DFT results

According to ωB97M(2)//PBE0-D3(BJ), the gas-phase reaction Mo(NMe2)5 → Mo(NMe2)4 + NMe2 (remark: not checked against measurements) has a bond-breaking enthalpy at 298 K of 140.0 kJ/mol.
According to CCSD(T)//PBE0-D3(BJ), the gas-phase reaction Hf(NMe2)(OiPr)3 → Hf(NMe2)(OiPr)2 + OiPr (remark: not checked against measurements) has a bond-breaking enthalpy at 298 K of 509.4 kJ/mol.
According to r²SCAN-D4//PBE0-D3(BJ), the gas-phase reaction GaH2(NEtMe) → GaH2 + NEtMe (remark: not checked against measurements) has a bond-breaking enthalpy at 298 K of 313.3 kJ/mol.
At the PBE0-D3(BJ) level, the gas-phase reaction SnMe3(Me-amd) → SnMe3 + Me-amd (Me-amd: N,N'-dimethylacetamidinato) (remark: not checked against measurements) shows a bond-breaking enthalpy at 298 K of 291.0 kJ/mol and a reaction entropy at a temperature of 298 K and a pressure of 1 bar of 187 J/(mol K).
At the ωB97M-V//PBE0-D3(BJ) level, the gas-phase reaction Ga(NMe2)(OiPr)2 → Ga(OiPr)2 + NMe2 (remark: not checked against measurements) shows a bond-breaking enthalpy at 298 K of 304.2 kJ/mol, a G(products) − G(reactants) at 298 K and 1 bar of 249 kJ/mol, a G(products) − G(reactants) at 500 K and 1 bar of 211 kJ/mol and a G(products) − G(reactants) at 700 K and 1 bar of 173 kJ/mol.
According to PBE0-D3(BJ), the gas-phase reaction BH3(NH3) → BH3 + NH3 (remark: this method missed its lab check) has a bond-breaking enthalpy at 298 K of 131.4 kJ/mol and a reaction entropy at a temperature of 298 K and a pressure of 1 bar of 141 J/(mol K).
According to ωB97M-V//PBE0-D3(BJ), the gas-phase reaction BH2(SMe) → BH2 + SMe (remark: not checked against measurements) has a bond-breaking enthalpy at 298 K of 470.9 kJ/mol, a G(products) − G(reactants) at 298 K and 1 bar of 425 kJ/mol, a G(products) − G(reactants) at 500 K and 1 bar of 393 kJ/mol and a G(products) − G(reactants) at 700 K and 1 bar of 360 kJ/mol.
At the PBE0-D3(BJ) level, the gas-phase reaction Zn(acac)2(NH3) → Zn(acac)2 + NH3 (acac: acetylacetonato) (remark: not checked against measurements) shows a bond-breaking enthalpy at 298 K of 31.6 kJ/mol and a reaction entropy at a temperature of 298 K and a pressure of 1 bar of 108 J/(mol K).
According to r²SCAN-D4//PBE0-D3(BJ), the gas-phase reaction GaCl2Br → GaCl2 + Br (remark: not checked against measurements) has a bond-breaking enthalpy at 298 K of 341.0 kJ/mol.
At the CCSD(T)//PBE0-D3(BJ) level, the gas-phase reaction Be(NEtMe)2 → Be(NEtMe) + NEtMe (remark: not checked against measurements) shows a bond-breaking enthalpy at 298 K of 434.7 kJ/mol.
At the r²SCAN-D4//PBE0-D3(BJ) level, the gas-phase reaction WF6(NMe3) → WF6 + NMe3 (remark: this method missed its lab check) shows a bond-breaking enthalpy at 298 K of 45.7 kJ/mol.
At the ωB97M(2)//PBE0-D3(BJ) level, the gas-phase reaction GaH2(SMe) → GaH2 + SMe (remark: not checked against measurements) shows a bond-breaking enthalpy at 298 K of 349.8 kJ/mol.
According to ωB97M(2)//PBE0-D3(BJ), the gas-phase reaction Ti(OMe)4(PH3) → Ti(OMe)4 + PH3 (remark: not checked against measurements; a ligand is only loosely held) has a bond-breaking enthalpy at 298 K of 9.6 kJ/mol.
At the CCSD(T)//PBE0-D3(BJ) level, the gas-phase reaction SnCl2(thf) → SnCl2 + THF (thf: tetrahydrofuran) (remark: not checked against measurements) shows a bond-breaking enthalpy at 298 K of 84.7 kJ/mol.
According to CCSD(T)//PBE0-D3(BJ), the gas-phase reaction MoOBr3 → MoOBr2 + Br has a bond-breaking enthalpy at 298 K of 261.5 kJ/mol.
According to ωB97M-V//PBE0-D3(BJ), the gas-phase reaction InCl2(OSiMe3) → InCl2 + OSiMe3 (remark: not checked against measurements) has a bond-breaking enthalpy at 298 K of 359.7 kJ/mol, a G(products) − G(reactants) at 298 K and 1 bar of 305 kJ/mol, a G(products) − G(reactants) at 500 K and 1 bar of 265 kJ/mol and a G(products) − G(reactants) at 700 K and 1 bar of 225 kJ/mol.
According to r²SCAN-D4//PBE0-D3(BJ), the gas-phase reaction Si(NMe2)(OiPr)3 → Si(OiPr)3 + NMe2 (remark: not checked against measurements) has a bond-breaking enthalpy at 298 K of 394.2 kJ/mol.
At the ωB97M(2)//PBE0-D3(BJ) level, the gas-phase reaction InCl3(OH2) → InCl3 + H2O (remark: this method missed its lab check) shows a bond-breaking enthalpy at 298 K of 79.3 kJ/mol.
According to r²SCAN-D4//PBE0-D3(BJ), the gas-phase reaction WCl4(OiPr)2 → WCl4(OiPr) + OiPr (remark: not checked against measurements) has a bond-breaking enthalpy at 298 K of 302.9 kJ/mol.
According to ωB97M(2)//PBE0-D3(BJ), the gas-phase reaction Ag(EtCp) → Ag + EtCp (remark: not checked against measurements) has a bond-breaking enthalpy at 298 K of 143.2 kJ/mol.
At the r²SCAN-D4//PBE0-D3(BJ) level, the gas-phase reaction RhCp(CO)(PF3) → RhCp(PF3) + CO (remark: not checked against measurements; the program warned about an electronic state; a ground state's spin is unsure) shows a bond-breaking enthalpy at 298 K of 263.4 kJ/mol.
According to CCSD(T)//PBE0-D3(BJ), the gas-phase reaction Ba(OtBu)2 → Ba(OtBu) + OtBu (remark: not checked against measurements) has a bond-breaking enthalpy at 298 K of 393.9 kJ/mol.
According to ωB97M(2)//PBE0-D3(BJ), the gas-phase reaction In(NHMe)3 → In(NHMe)2 + NHMe (remark: not checked against measurements) has a bond-breaking enthalpy at 298 K of 267.1 kJ/mol.
At the ωB97M-V//PBE0-D3(BJ) level, the gas-phase reaction AuMe(PMe3) → AuMe + PMe3 (remark: this method missed its lab check) shows a bond-breaking enthalpy at 298 K of 190.6 kJ/mol, a G(products) − G(reactants) at 298 K and 1 bar of 147 kJ/mol, a G(products) − G(reactants) at 500 K and 1 bar of 115 kJ/mol and a G(products) − G(reactants) at 700 K and 1 bar of 84 kJ/mol.
At the ωB97M(2)//PBE0-D3(BJ) level, the gas-phase reaction Zr(iPr)4 → Zr(iPr)3 + iPr (remark: not checked against measurements) shows a bond-breaking enthalpy at 298 K of 273.6 kJ/mol.
At the r²SCAN-D4//PBE0-D3(BJ) level, the gas-phase reaction Ti(NHtBu)(NMe2)3 → Ti(NMe2)3 + NHtBu (remark: not checked against measurements) shows a bond-breaking enthalpy at 298 K of 352.3 kJ/mol.
According to ωB97M(2)//PBE0-D3(BJ), the gas-phase reaction ZnEt → Zn + Et has a bond-breaking enthalpy at 298 K of 50.6 kJ/mol.
At the CCSD(T)//PBE0-D3(BJ) level, the gas-phase reaction InH3(PH3) → InH3 + PH3 shows a bond-breaking enthalpy at 298 K of 39.0 kJ/mol.
At the ωB97M(2)//PBE0-D3(BJ) level, the gas-phase reaction Li(MeCp) → Li + MeCp (remark: not checked against measurements) shows a bond-breaking enthalpy at 298 K of 343.8 kJ/mol.
According to ωB97M-V//PBE0-D3(BJ), the gas-phase reaction WCl(OH)5 → WCl(OH)4 + OH (remark: not checked against measurements) has a bond-breaking enthalpy at 298 K of 295.9 kJ/mol, a G(products) − G(reactants) at 298 K and 1 bar of 249 kJ/mol, a G(products) − G(reactants) at 500 K and 1 bar of 216 kJ/mol and a G(products) − G(reactants) at 700 K and 1 bar of 184 kJ/mol.
At the PBE0-D3(BJ) level, the gas-phase reaction Ga(NH2)3 → Ga(NH2)2 + NH2 (remark: not checked against measurements) shows a bond-breaking enthalpy at 298 K of 361.3 kJ/mol and a reaction entropy at a temperature of 298 K and a pressure of 1 bar of 169 J/(mol K).
At the PBE0-D3(BJ) level, the gas-phase reaction Si(NMe2)3(SMe) → Si(NMe2)3 + SMe (remark: not checked against measurements) shows a bond-breaking enthalpy at 298 K of 365.4 kJ/mol and a reaction entropy at a temperature of 298 K and a pressure of 1 bar of 188 J/(mol K).